DFT results

compound; case; method; remark; result
aqueous-phase breaking of the Si-Br bond of SiH3-Br by the F⁻ ion; extra explicit waters: 3, etchant: 1 M, mechanism: associative; PBE0-D3(BJ)/SMD//B3LYP-D4; "this method missed its lab check; no saddle was found, so a constrained structure stands in for it; in ωB97M-V/SMD it lies below a neighboring minimum, so is no barrier from that side"; Gibbs energy of the first transition state relative to the separated reactants (Si-F forms, 25 °C) 29.0 kJ/mol
the aqueous oxidation of the Si-Ge bond of Si(OSiH3)2(GeH3)-GeH3 (a cluster model of SiGe under its native oxide) by peracetic acid; 3 further explicit waters, etchant at 1 mol/L, multistep oxidation; r2SCAN-D4/SMD//B3LYP-D4; "this method missed its lab check; in ωB97M-V/SMD it lies below a neighboring minimum, so is no barrier from that side"; Gibbs energy of the first transition state relative to the separated reactants (Si-O forms and H transfer, 25 °C) 55.8 kJ/mol
HF-promoted aqueous Si–Cl hydrolysis in SiH(SiH3)2–Cl (a model cluster for Si after halogen etching); extra explicit waters: 3, etchant: 1 M, mechanism: associative; DLPNO-CCSD(T)/CBS//B3LYP-D4 plus ωB97M-V/SMD solvation; "this method missed its lab check; no saddle was found, so a constrained structure stands in for it"; Gibbs energy of the first transition state relative to the separated reactants (Si-O forms, 25 °C) 38.0 kJ/mol
the aqueous cleavage of the Ge-Si bond of GeF3-SiH3 (a cluster model of SiGe) by OH⁻; 3 further explicit waters, etchant at 1 mol/L, associative path; r2SCAN-D4/SMD//B3LYP-D4; "this method missed its lab check; no saddle was found, so a constrained structure stands in for it; in ωB97M-V/SMD it lies below a neighboring minimum, so is no barrier from that side"; Gibbs energy of the first transition state relative to the separated reactants (Ge-O forms and H transfer, 25 °C) 28.3 kJ/mol
Si-O bond breaking on silicon (modeled by the cluster SiH(SiH3)2-OH) by an aqueous HF etchant; extra explicit waters: 3, etchant: 1 M, mechanism: associative; r2SCAN-D4/SMD//B3LYP-D4; "this method missed its lab check; in ωB97M-V/SMD it lies below a neighboring minimum, so is no barrier from that side"; "Gibbs energy of the first transition state relative to the separated reactants (Si-F forms and 2 H transfers, 25 °C) 50.4 kJ/mol; Gibbs energy of the second transition state relative to the separated reactants (Si-O breaks and 2 H transfers, 25 °C) 51.8 kJ/mol"
SiH(GeH3)F-H + HO2⁻ reaction (Si-H oxidation in water, cluster model of SiGe); stepwise oxidation mechanism, 3 additional explicit waters, etchant concentration 1 mol/L; DLPNO-CCSD(T)/CBS//B3LYP-D4 plus ωB97M-V/SMD solvation; "this method missed its lab check; no saddle was found, so a constrained structure stands in for it; in ωB97M-V/SMD it lies below a neighboring minimum, so is no barrier from that side"; Gibbs energy of the first transition state relative to the separated reactants (Si-O forms, 25 °C) 21.1 kJ/mol
Ge-H oxidation of GeH(GeH3)F-H (Ge cluster model) by CH3COOOH(aq); stepwise oxidation mechanism, 3 additional explicit waters, etchant concentration 1 mol/L; PBE0-D3(BJ)/SMD//B3LYP-D4; "this method missed its lab check; no saddle was found, so a constrained structure stands in for it"; Gibbs energy of the first transition state relative to the separated reactants (Ge-O forms, 25 °C) 32.4 kJ/mol
Ge–Si bond cleavage in GeH(OH)2-SiH3 (a cluster model of SiGe) by HF in aqueous solution; extra explicit waters: 3, etchant: 1 M, mechanism: associative; LC-ωPBE-D3(BJ)/SMD//B3LYP-D4; "this method missed its lab check; in ωB97M-V/SMD it lies below a neighboring minimum, so is no barrier from that side"; "Gibbs energy of the first transition state relative to the separated reactants (Ge-F forms and 2 H transfers, 25 °C) 47.8 kJ/mol; Gibbs energy of the third transition state relative to the separated reactants (2 H transfers, 25 °C) 157.9 kJ/mol"
aqueous cleavage of the Si-O bond of SiF2-O in the ring SiF2O(SiH2O)2 (a cluster model of strained SiO2) by F⁻; extra explicit waters: 3, etchant: 1 M, mechanism: associative; ωB97M-V/C-PCM//B3LYP-D4; "this method missed its lab check; in ωB97M-V/SMD it lies below a neighboring minimum, so is no barrier from that side"; Gibbs energy of the first transition state relative to the separated reactants (Si-F forms, 25 °C) 12.8 kJ/mol
the aqueous oxidation of the Si-Si bond of SiF-Si at a corner of a ten-atom cage cut from silicon and capped with H, as on a (111) face (a cluster model of silicon) by peracetic acid; 3 further explicit waters, etchant at 1 mol/L, multistep oxidation; r2SCAN-D4/SMD//B3LYP-D4; "this method missed its lab check; in ωB97M-V/SMD it lies below a neighboring minimum, so is no barrier from that side"; Gibbs energy of the first transition state relative to the separated reactants (Si-O forms and H transfer, 25 °C) 62.1 kJ/mol
aqueous cleavage of the Si-Si bond of SiH(OSiH3)(SiH3)-SiH3 (a cluster model of silicon's native oxide) by F⁻; extra explicit waters: 3, etchant: 1 M, mechanism: associative; PBE0-D3(BJ)/SMD//B3LYP-D4; "this method missed its lab check; no saddle was found, so a constrained structure stands in for it"; "Gibbs energy of the first transition state relative to the separated reactants (Si-F forms, 25 °C) 50.1 kJ/mol; Gibbs energy of the second transition state relative to the separated reactants (Si-Si breaks, 25 °C) 71.8 kJ/mol; Gibbs energy of the third transition state relative to the separated reactants (Si-O forms, 25 °C) 75.8 kJ/mol"
aqueous oxidation of the Si-Si bond of SiHF-Si on an edge of a ten-atom cage cut from silicon and capped with H, as on a (100) face (a cluster model of silicon) by peracetic acid; stepwise oxidation mechanism, 3 additional explicit waters, etchant concentration 1 mol/L; ωB97M-V/SMD//B3LYP-D4; "this method missed its lab check; in ωB97M-V/SMD it lies below a neighboring minimum, so is no barrier from that side"; Gibbs energy of the first transition state relative to the separated reactants (Si-O forms and H transfer, 25 °C) 29.0 kJ/mol